Simulation summary

## GaGe2S5Sc (P3m1, No. 156), at 8 GPa
PBE results
calculated band gap: 0.0 eV

## AlAs2Ga (Cm, No. 8), -0.8% biaxial strain in the (100) plane
HSE06@PBE results
calculated band gap: 1.7 eV

## cubic Ge2In2O7, at 6 GPa
GLLB-SC results
calculated band gap: 3.6 eV
experiment: Ge2In2O7 (C2/m) at ambient pressure: band gap 4.43 eV

## As3GaIn2 (I-4m2, No. 119), +1.2% biaxial strain in the (001) plane
HSEsol results
calculated band gap: 0.4 eV

## Al6As2P3Sb (Cm, No. 8)
HSE06 results
calculated band gap: 1.4 eV

## AgAuSSe (R3m, No. 160)
PBE results
calculated band gap: 0.0 eV

## NbO6Sr2Ti (P4/mmm, No. 123)
vdW-DF-cx results
calculated band gap: 0.0 eV

## CsO (Immm), -1% biaxial strain in the (100) plane
vdW-DF-C09 results
calculated band gap: 2.0 eV